1. ordered Ge0.75Si0.25O2 (space group No. 12): DFT (PBEsol) lattice constant a 8.739 Å, lattice constant b 5.690 Å, lattice constant c 4.385 Å
2. IrRu3Rh6Ni2Al12 (space group Fmm2): DFT (r2SCAN) volume 13.0 Å³/atom